Calculated properties

| Formula | Space group | System | Functional | Remark | Result | lab value |
|---|---|---|---|---|---|---|
| NiRu | P4/mmm | - | CHGNet 0.3.0 (machine-learned potential) | - | min. optical phonon freq. at Γ (imag. as negative) 135.0 cm^-1 | - |
| alpha-GeSe | Pnma | - | PET-OMat-S (machine-learned potential) | doubtful: it includes the strain energy of another functional's geometry | formation energy -0.22 eV per atom | formation enthalpy = -50.3 kJ/mol (298.15 K, fluorine combustion calorimetry) |
| ordered W<sub>0.5</sub>Mo<sub>0.5</sub> | Cmme | at 3 GPa | PBEsol | - | length of lattice vector a 3.131 Å; b 4.433 Å; c-axis lattice parameter 8.871 Å; density 15.09 g/cm3; average nearest-neighbor distance ⟨d<sub>NN</sub>⟩ 2.708 Å; shortest W–neighbor distance in the first coordination shell 2.714 Å | - |
| ordered GaP<sub>0.5</sub>As<sub>0.5</sub> | Pmn2<sub>1</sub> | +2.4% uniaxial strain along [010] | GFN1-xTB (tight binding) | - | strain energy 3.466 meV/atom; uniaxial stress (tension positive) 1.986 GPa | - |
| ordered SnW<sub>0.5</sub>Mo<sub>0.5</sub>Se<sub>4</sub> | Imm2 | -2.4% uniaxial strain along [001] | r2SCAN+rVV10 | - | electronic DOS in a window of about ±0.4 eV centered on the Fermi energy 0.207 states/eV per atom; strain energy 5.408 meV/atom; uniaxial stress (tension positive) -2.955 GPa | - |
| monoclinic AlNbO<sub>4</sub> | - | on the lattice of GaNbO4 | LDA | doubtful | orientationally averaged effective hole mass (harmonic average) 3.123 m_0 | - |
| GeSc<sub>2</sub>Se<sub>2</sub>Te<sub>2</sub> | C2 | - | PET-OMat-S (machine-learned potential) | - | formation energy -0.98 eV per atom | - |
| KLaTiO4 | P4/nmm | - | MACE-MPA-0 (machine-learned potential) | without LO-TO splitting | highest phonon wavenumber at q = 0 (without LO–TO splitting) 855 cm^-1 | - |